Computed values

compound, method, remark, ETS − E(gas-phase reactant) [eV]
C2H6(a) → C2H5(a) + H(a) on the Si-terminated (110) face of Mo5Si3, RPBE//rev-vdW-DF2, "the barrier may be too low, as DFT didn't follow the whole path", 1.48